DFT results

Crystal  Method  Energy change in the hop [eV]
Se hopping along Si⁴⁺-O-Al(for Si⁴⁺) in amorphous SiO2, model B (across 1: Si-O-Si 114°) at -2.1% strain with charge -1  HSE06 (CP2K, on a learned potential's structure)  -0.690
interfacial Si hopping in Si(001)/SiO$_2$ (model A, entry 18, path Si(0)-Si(+1)-O, Si-Si = 2.35 Å, Si-O-Si = 139 deg, strain = -3.0%)  HSE06 (CP2K, on relaxed structures, arrangements: 3)  -0.660
S hopping along Si⁰-Si²⁺-O at a Si(001)/SiO2 interface, model A (entry 30: Si-Si 2.39 Å, Si-O-Si 141°)  r2SCAN (VASP, on a learned potential's structure, mesh: 2, repeats: 2x2x1)  1.50
Si hopping along O-Ir(for Si⁴⁺)-O at a Si(110)/SiO2 interface, model D (around 29: Si-O-Si 158° and 144°)  HSE06 (CP2K, on relaxed structures, arrangements: 3, mesh: 1, relaxer: hse06)  -1.00